First-principles data

Task: estimate the HSE06 on r2SCAN geometries result for an O atom (bonded to 3 Ga; 3.09 Å from the defect) (the higher in coupling of 2 such) at interstitial H (charge -1; as a hydroxyl; nearest metals Ga at 2.4 Å, Ga at 2.5 Å, Ga at 2.7 Å, Ga at 2.9 Å and Ga at 3.2 Å) in amorphous form of Ga2O3 (remark: such values missed their lab check; a learned potential made the glass; metals trap two of the electrons; includes a lasting rearrangement of the glass).
Answer: quadrupole coupling C_Q of ¹⁷O 5.95 MHz

Task: estimate the HSE06 on r2SCAN geometries result for an O atom (bonded to 4 Ga; to 3 Ga without the defect; 2.89 Å from the defect) at an O vacancy holding one H (charge -1; as H on metal; the missing O was bonded to 1 In and 2 Ga; nearest metals Ga at 1.7 Å, In at 1.9 Å, Ga at 2.1 Å, Ga at 3.1 Å and Ga at 3.6 Å) in amorphous In-Ga mixed oxide with a molar In-to-Ga ratio of 1:5 (remark: such values missed their lab check; a learned potential made the glass; metals trap two of the electrons, and in HSE06 such forms are almost never as stable as charge +1).
Answer: quadrupole coupling C_Q of ¹⁷O -2.86 MHz

Task: estimate the HSE06 on r2SCAN geometries result for an O atom (bonded to 2 In and 2 Zn; 2.53 Å from the defect) at an O vacancy (charge +2; the missing O was bonded to 1 In and 3 Zn; nearest metals Zn at 1.8 Å, In at 2.5 Å, Zn at 2.5 Å, Zn at 2.6 Å and In at 3.3 Å) in amorphous In-Zn mixed oxide with a molar In-to-Zn ratio of 1:2 (remark: such values missed their lab check; a learned potential made the glass; includes a lasting rearrangement of the glass).
Answer: quadrupole coupling C_Q of ¹⁷O 3.64 MHz

Q: What does r2SCAN with semicore states give for an O atom (bonded to 4 Zn at 1.94 to 2.06 Å) in amorphous Ga-Zn oxide (Ga:Zn = 1:1) (defect-free, quenched sample 8) (remark: such values missed their lab check; a learned potential made the glass)?
A: The quadrupole coupling C_Q of ¹⁷O is 2.14 MHz.

Task: estimate the LAK on r2SCAN geometries result for an O atom (bonded to 2 Ga and 1 Zn; 2.82 Å from the defect) at an O vacancy holding one H (charge -1; as H on metal; the missing O was bonded to 3 Ga; nearest metals Ga at 1.5 Å, Ga at 1.9 Å, Ga at 2.0 Å, Zn at 2.5 Å and Zn at 3.4 Å) in amorphous Ga-Zn mixed oxide with a molar Ga-to-Zn ratio of 1:2 (remark: such values missed their lab check; a learned potential made the glass; it may ionize in a larger cell; metals trap two of the electrons, and in HSE06 such forms are almost never as stable as charge +1; the sign means little, as η is near 1).
Answer: quadrupole coupling C_Q of ¹⁷O 4.89 MHz

Q: What does LAK on r2SCAN geometries give for an O atom (bonded to 2 In and 1 Zn; 3.51 Å from the defect) at an O vacancy (charge 0; the missing O was bonded to 4 In; nearest metals In at 1.8 Å, In at 1.9 Å, In at 2.3 Å, In at 2.8 Å and Zn at 3.8 Å) in In-Ga-Zn oxide (amorphous, 3:1:1 metal atomic ratio) (remark: such values missed their lab check; a learned potential made the glass; the structure isn't a minimum in HSE06; includes a lasting rearrangement of the glass)?
A: The quadrupole coupling C_Q of ¹⁷O is 5.39 MHz.

Task: estimate the LAK on r2SCAN geometries result for an O atom (bonded to 4 In; 2.98 Å from the defect) at an O vacancy holding two H (charge +2; as one H on metal and a hydroxyl; the missing O was bonded to 2 In and 1 Zn; nearest metals Zn at 1.9 Å, In at 2.3 Å, In at 2.5 Å, Zn at 2.7 Å and In at 3.4 Å) in amorphous In-Zn oxide (In:Zn = 5:1) (remark: such values missed their lab check; a learned potential made the glass).
Answer: quadrupole coupling C_Q of ¹⁷O -2.22 MHz

Task: estimate the HSE06 on r2SCAN geometries result for an O atom (neighbours In at 2.09 Å (which has 5 O), In at 2.10 Å (5 O), In at 2.14 Å (6 O); 2.57 Å from the defect) at interstitial H (charge -1; as H on metal; nearest metals In at 1.8 Å, In at 2.2 Å, Ga at 3.0 Å, Zn at 3.6 Å and In at 3.7 Å) in In-Ga-Zn oxide (amorphous, 3:2:1 metal atomic ratio) (remark: such values missed their lab check; a learned potential made the glass; usually not the lowest form at this charge; includes a lasting rearrangement of the glass; the sign means little, as η is near 1).
Answer: quadrupole coupling C_Q of ¹⁷O -4.44 MHz and field-gradient asymmetry η 0.99

Q: What does LAK on r2SCAN geometries give for an O atom (bonded to 1 In, 1 Ga and 2 Zn; 3.44 Å from the defect) at an O vacancy with one H 4.3 Å away (charge +1; as H on metal; the missing O was bonded to 2 In and 1 Ga; the metals nearest to the vacant site are Ga at 1.9 Å, In at 2.4 Å, In at 2.9 Å, Zn at 3.3 Å and Zn at 4.0 Å) in InGaZnO4 (amorphous, low density, 4.75 g/cm³) (remark: such values missed their lab check; a learned potential made the glass)?
A: The quadrupole coupling C_Q of ¹⁷O is -1.66 MHz.

Task: estimate the HSE06 on r2SCAN geometries result for an O atom (bonded to 1 In and 3 Ga; to 3 Ga without the defect; 3.34 Å from the defect) at interstitial H (charge -1; as a hydroxyl; nearest metals Ga at 2.4 Å, Ga at 2.6 Å, In at 2.6 Å, Ga at 2.7 Å and In at 3.0 Å) in amorphous In-Ga mixed oxide with a molar In-to-Ga ratio of 1:2 (remark: such values missed their lab check; a learned potential made the glass; metals trap two of the electrons, and in HSE06 such forms are almost never as stable as charge +1).
Answer: quadrupole coupling C_Q of ¹⁷O 4.70 MHz

Task: estimate the LAK on r2SCAN geometries result for an O atom (bonded to 2 Ga and 1 Zn; 3.42 Å from the defect) at an O vacancy with one H 2.2 Å away (charge -1; as H on metal; the missing O was bonded to 2 Ga and 1 Zn; the metals nearest to the vacant site are Ga at 1.2 Å, Zn at 1.9 Å, Ga at 2.4 Å, Ga at 2.7 Å and Zn at 3.1 Å) in amorphous Ga-Zn mixed oxide with a molar Ga-to-Zn ratio of 2:1 (remark: such values missed their lab check; a learned potential made the glass; metals trap two of the electrons).
Answer: quadrupole coupling C_Q of ¹⁷O 5.86 MHz

Q: What does HSE06 on r2SCAN geometries give for an O atom (bonded to 2 In and 1 Ga; 2.91 Å from the defect) at interstitial H (charge -1; as a hydroxyl; nearest metals In at 2.6 Å, In at 2.7 Å, Ga at 2.7 Å, In at 2.8 Å and In at 3.0 Å) in In-Ga-Zn oxide (amorphous, 2:1:2 metal atomic ratio) (remark: such values missed their lab check; a learned potential made the glass; it may ionize in a larger cell; metals trap two of the electrons, and in HSE06 such forms are almost never as stable as charge +1; includes a lasting rearrangement of the glass)?
A: The quadrupole coupling C_Q of ¹⁷O is 4.94 MHz.

Q: What does LAK on r2SCAN geometries give for an O atom (bonded to 2 In and 1 Ga; 2.87 Å from the defect) at an O vacancy holding two H (charge 0; as two H on metals; the missing O was bonded to 4 In; nearest metals In at 2.1 Å, In at 2.2 Å, In at 2.3 Å, In at 2.4 Å and Ga at 3.2 Å) in amorphous In-Ga-Zn oxide (In:Ga:Zn = 4:1:1) (remark: such values missed their lab check; a learned potential made the glass)?
A: The quadrupole coupling C_Q of ¹⁷O is 5.36 MHz.

Q: What does LAK on r2SCAN geometries give for an O atom (bonded to 1 Ga and 3 Zn; 3.64 Å from the defect) at an O vacancy holding two H (charge +2; as one H on metal and a hydroxyl; the missing O was bonded to 2 Ga and 1 Zn; nearest metals Ga at 1.7 Å, Zn at 2.0 Å, Ga at 2.9 Å, Zn at 3.0 Å and Ga at 3.3 Å) in amorphous Ga-Zn mixed oxide with a molar Ga-to-Zn ratio of 1:5 (remark: such values missed their lab check; a learned potential made the glass)?
A: The quadrupole coupling C_Q of ¹⁷O is -2.77 MHz.

Q: What does HSE06 on r2SCAN geometries give for an O atom (bonded to 2 In and 1 Zn; 3.67 Å from the defect) at interstitial H (charge +1; as a hydroxyl; nearest metals Ga at 2.5 Å, In at 2.6 Å, In at 2.6 Å, In at 2.9 Å and In at 3.1 Å) in amorphous In-Ga-Zn oxide (In:Ga:Zn = 5:1:3) (remark: such values missed their lab check; a learned potential made the glass)?
A: The quadrupole coupling C_Q of ¹⁷O is 4.63 MHz.

Q: What does LAK on r2SCAN geometries give for an O atom (bonded to 3 In; 3.73 Å from the defect) at an O vacancy holding two H (charge +2; as one H on metal and a hydroxyl; the missing O was bonded to 3 In and 1 Ga; nearest metals Ga at 1.8 Å, In at 2.2 Å, In at 2.5 Å, In at 2.8 Å and In at 3.6 Å) in In-Ga-Zn oxide (amorphous, 10:1:1 metal atomic ratio) (remark: such values missed their lab check; a learned potential made the glass; includes a lasting rearrangement of the glass)?
A: The quadrupole coupling C_Q of ¹⁷O is 5.32 MHz.

Q: What does LAK on r2SCAN geometries give for an O atom (bonded to 3 In and 1 Zn at 1.88 to 2.36 Å) in amorphous In-Zn mixed oxide with a molar In-to-Zn ratio of 1:3 (defect-free, quenched sample 6) (remark: such values missed their lab check; a learned potential made the glass)?
A: The quadrupole coupling C_Q of ¹⁷O is 2.93 MHz.

Q: What does r²SCAN give for an O atom (neighbours In at 2.04 Å (which has 5 O), In at 2.15 Å (4 O), In at 2.18 Å (5 O); 3.32 Å from the defect) at an O vacancy holding one H (charge -1; as H on metal; the missing O was bonded to 3 In and 1 Zn; nearest metals In at 1.9 Å, In at 2.1 Å, In at 2.6 Å, Zn at 2.7 Å and In at 2.9 Å) in amorphous In-Zn mixed oxide with a molar In-to-Zn ratio of 2:1 (remark: such values missed their lab check; a learned potential made the glass; it may ionize in a larger cell; metals trap two of the electrons, and in HSE06 such forms are almost never as stable as charge +1)?
A: The quadrupole coupling C_Q of ¹⁷O is 4.77 MHz and the field-gradient asymmetry η is 0.46.

Task: estimate the HSE06 on r2SCAN geometries result for an O atom (neighbours Ga at 1.89 Å (which has 4 O), Zn at 1.93 Å (3 O), In at 2.24 Å (5 O), In at 2.32 Å (5 O); 3.08 Å from the defect) at an O vacancy with one H 6.0 Å away (charge -1; as H on metal; the missing O was bonded to 1 In and 2 Ga; the metals nearest to the vacant site are In at 2.0 Å, Zn at 2.3 Å, Ga at 2.5 Å, Ga at 3.0 Å and In at 3.1 Å) in In-Ga-Zn oxide (amorphous, 2:3:1 metal atomic ratio) (remark: such values missed their lab check; a learned potential made the glass; it may ionize in a larger cell; metals trap two of the electrons, and in HSE06 such forms are almost never as stable as charge +1; the sign means little, as η is near 1).
Answer: quadrupole coupling C_Q of ¹⁷O 2.80 MHz and field-gradient asymmetry η 0.97

Task: estimate the LAK on r2SCAN geometries result for an O atom (bonded to 3 In; 3.32 Å from the defect) at an O vacancy with one H 4.3 Å away (charge -1; as H on metal; the missing O was bonded to 1 In and 2 Ga; the metals nearest to the vacant site are Ga at 1.6 Å, Ga at 1.7 Å, In at 1.8 Å, Ga at 2.7 Å and Ga at 4.2 Å) in amorphous In-Ga mixed oxide with a molar In-to-Ga ratio of 1:1 (remark: such values missed their lab check; a learned potential made the glass; metals trap two of the electrons, and in HSE06 such forms are almost never as stable as charge +1).
Answer: quadrupole coupling C_Q of ¹⁷O 4.27 MHz

Q: What does r²SCAN give for an O atom (bonded to 3 Ga; 2.97 Å from the defect) at an O vacancy (charge 0; the missing O was bonded to 2 Ga and 1 Zn; nearest metals Ga at 1.4 Å, Ga at 1.6 Å, Zn at 2.3 Å, Ga at 2.8 Å and Ga at 3.2 Å) in amorphous Ga-Zn mixed oxide with a molar Ga-to-Zn ratio of 5:1 (remark: such values missed their lab check; a learned potential made the glass)?
A: The quadrupole coupling C_Q of ¹⁷O is 4.97 MHz and the field-gradient asymmetry η is 0.28.

Task: estimate the HSE06 on r2SCAN geometries result for an O atom (bonded to 1 In, 2 Ga and 1 Zn; 3.97 Å from the defect) at interstitial H (charge +1; as a hydroxyl; nearest metals Zn at 2.3 Å, Zn at 2.4 Å, Zn at 2.8 Å, Zn at 2.9 Å and In at 2.9 Å) in In-Ga-Zn oxide (amorphous, 1:3:6 metal atomic ratio) (remark: such values missed their lab check; a learned potential made the glass; the sign means little, as η is near 1).
Answer: quadrupole coupling C_Q of ¹⁷O 4.29 MHz

Task: estimate the HSE06 on r2SCAN geometries result for an O atom (bonded to 1 In, 1 Ga and 1 Zn; 3.90 Å from the defect) at an O vacancy (charge +2; the missing O was bonded to 1 In and 2 Zn; nearest metals Zn at 2.0 Å, Zn at 2.4 Å, In at 2.7 Å, Ga at 3.1 Å and Ga at 3.5 Å) in In-Ga-Zn oxide (amorphous, 1:1:2 metal atomic ratio) (remark: such values missed their lab check; a learned potential made the glass).
Answer: quadrupole coupling C_Q of ¹⁷O 5.93 MHz

Q: What does HSE06 on r2SCAN geometries give for an O atom (of a hydroxyl; neighbours In at 2.23 Å (which has 6 O), In at 2.26 Å (5 O); H at 0.971 Å; 0.97 Å from the defect) at interstitial H (charge +1; as a hydroxyl; nearest metals In at 2.6 Å, In at 2.6 Å, In at 2.8 Å, Ga at 2.8 Å and Ga at 3.0 Å) in amorphous In-Ga mixed oxide with a molar In-to-Ga ratio of 2:1 (remark: such values missed their lab check; a learned potential made the glass; the sign means little, as η is near 1)?
A: The quadrupole coupling C_Q of ¹⁷O is 7.01 MHz and the field-gradient asymmetry η is 0.72.